| Compound | Space group | Case | Theory | Remark | Formation energy [eV] |
|---|---|---|---|---|---|
| Cl2F12Pb7 | P-6 | neutral F vacancy (1-fold site), 42-atom simulation cell, with respect to the elemental phases | GGA-PBEsol | - | 4.92 |
| N4TaZr4 | I4/m | neutral Zr vacancy, 36-atom simulation cell, with respect to the elemental phases | r²SCAN+SOC | doubtful: it includes the strain energy of another functional's geometry | 3.66 |
| Ga5Al2As7 | I-4m2 | neutral As vacancy (site 1 of 4), 28-atom cell, from the pure elements | DFT-LDA | doubtful: it includes the strain energy of another functional's geometry | 3.08 |
| Cu3O4Sr | Pm-3n | neutral F in an interstitial position, 32-atom simulation cell, with respect to the elemental phases | vdW-DF-cx | doubtful: it includes the strain energy of another functional's geometry | -0.50 |
| AsS6Sb3 | - | neutral S vacancy (site 5 of 6) in a sheet, 40-atom simulation cell, with respect to the elemental phases | r²SCAN | doubtful: it includes the strain energy of another functional's geometry | 1.30 |
| Cu2F2H3KO8P2 | C2/m | neutral O vacancy (site 3 of 3), 36-atom simulation cell, with respect to the elemental phases | r²SCAN+D3(BJ)-ATM | - | 4.11 |
| Al4GaInSb6 | P1 | neutral Sb-on-Al antisite defect (site 2 of 4), 24-atom simulation cell, with respect to the elemental phases | HSE | doubtful: it includes the strain energy of another functional's geometry | 2.07 |
| ZrV6Sn4 | C2/m | neutral Sn vacancy (12-fold site), 33-atom cell, from the pure elements | r²SCAN | - | 3.39 |
| Pb3S4Sn | P21/m | neutral Sn vacancy, 32-atom simulation cell, with respect to the elemental phases | r²SCAN | - | 1.24 |
| Sn2WMoS8 | P3m1 | neutral Sn vacancy (site 1 of 2), 36-atom cell, from the pure elements | HSE06+D3(BJ) | doubtful: it includes the strain energy of another functional's geometry | 5.13 |
| Co2FeNi4Pt | Pmmm | neutral Ni vacancy (next to 4 Co, 4 Fe and 4 Ni), 32-atom simulation cell, with respect to the elemental phases | r²SCAN+rVV10 | - | 2.10 |
| Al2Zn13 | R-3m | neutral Al-on-Zn antisite defect (9-fold site), supercell of 30 atoms, under zinc-rich conditions | HSE | doubtful: it includes the strain energy of another functional's geometry | -0.86 |
| ordered Mg0.5Zn0.5O | P2/m | neutral F in an interstitial position, 32-atom simulation cell, with respect to the elemental phases | HSE | doubtful: it includes the strain energy of another functional's geometry | 3.15 |
| LaHfAu2Ga2 | Amm2 | neutral Ga vacancy, 24-atom cell, from the pure elements | PET-OMAD-S (machine-learned potential) | - | 2.04 |
| RhCo6Pt | P4/mmm | neutral Co vacancy (next to 8 Co, 2 Pt and 2 Rh), 32-atom cell, from the pure elements | MACE-MPA-0 (machine-learned potential) | - | 1.51 |
| NpN | Fm-3m | neutral N vacancy, 32-atom cell, N-rich | OFR2 | doubtful: it includes the strain energy of another functional's geometry | 3.83 |
| La2CoPtO6 | P21/c | neutral O vacancy (site 2 of 3), 40-atom cell, from the pure elements | HSE | doubtful: it includes the strain energy of another functional's geometry | 2.78 |
| Pd12Sn3Ti | P4/mmm | neutral Pd-on-Sn antisite defect (site 2 of 2), 32-atom simulation cell, with respect to the elemental phases | optB88-vdW | doubtful: it includes the strain energy of another functional's geometry | 1.04 |
| KTlCl2 | R-3m | neutral Tl vacancy, 28-atom cell, from the pure elements | mBEEF | doubtful: it includes the strain energy of another functional's geometry | 2.93 |
| CrAu3 | I4/mmm | neutral Au vacancy (site 2 of 2), 32-atom cell, Au-rich | GGA-PBEsol | doubtful | 1.10 |
| ordered Ta0.2Nb0.8Mo | P4/mmm | neutral Ta-on-Mo antisite defect (site 3 of 3), 40-atom simulation cell, with respect to the elemental phases | r²SCAN | - | 0.28 |
| Cd3Mg3Se4Te2 | P1 | neutral Mg vacancy (site 1 of 3), 24-atom simulation cell, with respect to the elemental phases | r²SCAN | - | 4.89 |
| Nb3Ni | Pm-3n | neutral Nb-on-Ni antisite defect, supercell of 32 atoms, under nickel-rich conditions | SevenNet-l3i5 (machine-learned potential) | - | 0.78 |
| ordered Sb2Se1.5Te1.5 | - | neutral Sb vacancy (site 1 of 4) in a sheet, 20-atom simulation cell, with respect to the elemental phases | GGA-PBEsol | - | 1.77 |
| Al2CaPt3 | P6/mmm | neutral Ca self-interstitial, 36-atom simulation cell, with respect to the elemental phases | BEEF-vdW | doubtful: it includes the strain energy of another functional's geometry | 0.80 |
| Cs2Pt3S4 | Fmmm | neutral S vacancy, 36-atom simulation cell, with respect to the elemental phases | GGA-PBEsol | - | 2.35 |
| Ca2Ge4NbPt3 | P-4m2 | neutral Ge vacancy (site 1 of 3), 30-atom simulation cell, with respect to the elemental phases | r²SCAN+SOC | doubtful: it includes the strain energy of another functional's geometry | 0.94 |
| TaTiW2 | F-43m | neutral W vacancy (next to 4 Ta and 4 W), 32-atom simulation cell, with respect to the elemental phases | BEEF-vdW | doubtful: it includes the strain energy of another functional's geometry | 3.47 |
| MgNi8Y3 | Cm | neutral Y vacancy (next to 12 Ni and 4 Y), 36-atom simulation cell, with respect to the elemental phases | GGA-PBEsol | doubtful: it relaxed to a cell whose proportions differ from the given one's by over 8% | 1.54 |
| CdZn2S3 | Imm2 | neutral Zn vacancy, 30-atom cell, from the pure elements | PET-OMat-S (machine-learned potential) | - | 4.19 |
| Pt3Pd2Zn4 | P-3m1 | neutral Pd vacancy, 36-atom cell, from the pure elements | TM | doubtful: it includes the strain energy of another functional's geometry | 1.67 |
| B2In3Rh6Sn2 | P-62m | neutral Rh vacancy, 26-atom simulation cell, with respect to the elemental phases | r²SCAN+SOC | doubtful: it includes the strain energy of another functional's geometry | 1.93 |